[r2SCAN] amorphous Sb54Se46 (remark: a learned potential made the glass): ε_s = 34.8
[r2SCAN] glassy HfO2-ZrO2-Ta2O5 (31.8 mol% ZrO2 and 2.6 mol% Ta2O5, balance HfO2) (remark: a learned potential made the glass): ε_s = 20.6
[r2SCAN+rVV10] glassy C0.51Si0.31H0.18 (mass density 2.512 g cm⁻³) (remark: a learned potential made the glass): elastic modulus = 231 GPa, bond length (mean) = 1.840 Å, E_form = 0.209 eV per atom, mean normal stress (positive in compression) = -1.3 GPa
[r2SCAN with HSE06's shift] amorphous Ge31S54Se15 (remark: a learned potential made the glass): n at 1550 nm = 2.157
[r2SCAN] amorphous Si52N29C10H9 at 2.494 g/cm³ (remark: a learned potential made the glass): ε_s = 10.8
[r2SCAN+rVV10] glassy Si0.51Al0.38Sr0.11OxNy (N/(N+O) = 0.41) (remark: a learned potential made the glass): dens. = 3.127 g/cm³, elastic modulus = 144 GPa, mean cation coordination number = 4.40, bond length (mean) = 1.907 Å, E_form = -2.29 eV per atom
[r2SCAN] amorphous Al46Hf29Ta25 oxide (remark: a learned potential made the glass): ε_s = 13.8
[r2SCAN+rVV10] glassy Hf0.61Zr0.24Si0.15O2 (remark: a learned potential made the glass): dens. = 7.581 g/cm³, elastic modulus = 139 GPa, mean cation coordination number = 6.07, bond length (mean) = 2.064 Å, E_form = -3.59 eV per atom
[r2SCAN+rVV10] glassy Si0.71Ca0.29OxNy (N/(N+O) = 0.44) (remark: a learned potential made the glass): dens. = 2.791 g/cm³, elastic modulus = 113 GPa, mean cation coordination number = 4.57, bond length (mean) = 1.976 Å, E_form = -2.23 eV per atom
[r2SCAN] amorphous Hf50Y25Al17Si8 oxynitride with 44% N (remark: a learned potential made the glass): ε_s = 18.8
[r2SCAN+rVV10] glassy Si–C (50 at.% Si and 50 at.% C, mass density 2.694 g cm⁻³) (remark: a learned potential made the glass): elastic modulus = 261 GPa, bond length (mean) = 1.935 Å, E_form = 0.203 eV per atom, mean normal stress (positive in compression) = -12 GPa
[r2SCAN] melt-quenched amorphous B19Co38Fe43 (remark: a learned potential made the glass): dens. = 7.821 g/cm³, average atomic coordination = 12.3, bond length (mean) = 2.450 Å, E_form = 0.00888 eV per atom
[r2SCAN] glassy PbO-Nb2O5-ZrO2-Bi2O3 (24.2 mol% ZrO2, 16.4 mol% Nb2O5 and 4.8 mol% Bi2O3, balance PbO) (remark: a learned potential made the glass): ε_s = 22.7
[r2SCAN+rVV10] glassy La2O3-ZrO2 (37 mol% La2O3, balance ZrO2) (remark: a learned potential made the glass): dens. = 5.904 g/cm³, elastic modulus = 102 GPa, mean cation coordination number = 6.58, bond length (mean) = 2.328 Å, E_form = -3.72 eV per atom
[r2SCAN with HSE06's shift] glassy Ge36Se64 (remark: a learned potential made the glass; this method failed a lab check: Tauc gap, between like materials): theoretical Tauc gap = 1.45 eV
[HSE06] glassy Al2O3-doped SiO2 (19 mol% Al2O3) (remark: a learned potential made the glass): theoretical bandgap with tail states = 5.87 eV
[r2SCAN with HSE06's shift] glassy Si0.72Ca0.17Al0.11OxNy (N/(N+O) = 0.59) (remark: a learned potential made the glass): theoretical Tauc gap = 4.98 eV, n at 633 nm = 1.879
[r2SCAN with HSE06's shift] glassy La2O3-Al2O3-SiO2 (18.3 mol% Al2O3 and 16.5 mol% SiO2, balance La2O3) (remark: a learned potential made the glass): theoretical Tauc gap = 5.42 eV, n at 633 nm = 1.963
[r2SCAN with HSE06's shift] glassy La2O3/TiO2-doped ZrO2 (11.7 mol% La2O3 and 6.7 mol% TiO2) (remark: a learned potential made the glass): theoretical Tauc gap = 4.83 eV, n at 633 nm = 2.149
[r2SCAN with HSE06's shift] glassy HfO2-Ta2O5-TiO2-Nb2O5 (31.8 mol% TiO2, 17.9 mol% Ta2O5 and 14.6 mol% Nb2O5, balance HfO2) (remark: a learned potential made the glass): theoretical Tauc gap = 4.33 eV, n at 633 nm = 2.177
[r2SCAN+rVV10] glassy As5S25Sb25Te45 (remark: a learned potential made the glass): dens. = 5.168 g/cm³, elastic modulus = 20.4 GPa, average atomic coordination = 2.45, bond length (mean) = 2.692 Å, E_form = -0.0360 eV per atom
[r2SCAN with HSE06's shift] amorphous Al52Ba25P23 oxide (remark: a learned potential made the glass): theoretical Tauc gap = 6.15 eV, n at 633 nm = 1.631
[r2SCAN with HSE06's shift] glassy Ge45S19Se28Si8 (remark: a learned potential made the glass; this method failed a lab check: Tauc gap, between like materials): theoretical Tauc gap = 0.722 eV
[r2SCAN+rVV10] glassy ZnO-In2O3-Ga2O3-SnO2 (18.5 mol% SnO2, 13.6 mol% In2O3 and 9.9 mol% Ga2O3, balance ZnO) (remark: a learned potential made the glass): dens. = 6.037 g/cm³, elastic modulus = 105 GPa, mean cation coordination number = 4.80, bond length (mean) = 2.028 Å, E_form = -1.73 eV per atom
[r2SCAN] glassy As25In14Sb10Se51 (remark: a learned potential made the glass): ε_s = 18.7
[r2SCAN with HSE06's shift] amorphous Si62Ca38 oxynitride with 18% N (remark: a learned potential made the glass): theoretical Tauc gap = 5.72 eV, n at 633 nm = 1.691
[r2SCAN+rVV10] glassy Sn0.53In0.32Ga0.15O1.765 (remark: a learned potential made the glass): dens. = 6.453 g/cm³, elastic modulus = 120 GPa, mean cation coordination number = 5.60, bond length (mean) = 2.071 Å, E_form = -1.79 eV per atom
[r2SCAN+rVV10] amorphous Al48Si36Hf16 oxide (remark: a learned potential made the glass): dens. = 3.962 g/cm³, elastic modulus = 111 GPa, mean cation coordination number = 4.59, bond length (mean) = 1.811 Å, E_form = -3.18 eV per atom
[r2SCAN] glassy SnO2-ZnO-ZrO2 (39 mol% ZnO and 12 mol% ZrO2, balance SnO2) (remark: a learned potential made the glass): ε_s = 15.9
[r2SCAN with HSE06's shift] glassy Si0.36H0.27B0.21N0.16 (mass density 2.011 g cm⁻³) (remark: a learned potential made the glass; this method failed a lab check: refractive index): n at 633 nm = 2.950
[r2SCAN with HSE06's shift] amorphous B52Si22Al18La8 oxide (remark: a learned potential made the glass): n at 633 nm = 1.531
[r2SCAN] amorphous Sc46Al33La21 oxide (remark: a learned potential made the glass): ε_s = 18.1